Formula, Space group, Theory, Result
Cs2PuBr2Cl4, I4/mmm, r²SCAN+U, field gradient Vzz (Cs) 0.95 ×10²¹ V/m²; field gradient's asymmetry (Cs) 0.31; quadrupole coupling size (Cs) 0.079 MHz; highest NQR line (Cs) 0.017 MHz; field gradient Vzz (Br) 9.56 ×10²¹ V/m²; field gradient's asymmetry (Br) 0.15
monoclinic Pt3Zn2O8, C2/m, DFT (r2SCAN), calculated least direct gap with spin-orbit coupling 1.69 eV
tetragonal Sn6ScCa, P4/mmm, DFT (r2SCAN), quadrupole coupling size (Sc) 3.66 MHz; highest NQR line (Sc) 0.784 MHz
cubic potassium hydride (KH), Fm-3m, DFT (r2SCAN), bulk over shear modulus 1.30; longitudinal sound speed 4.47 km/s; transverse sound speed 2.76 km/s; mean sound speed 3.04 km/s; Debye temperature 320 K; minimum lattice thermal conductivity 0.69 W/(m K)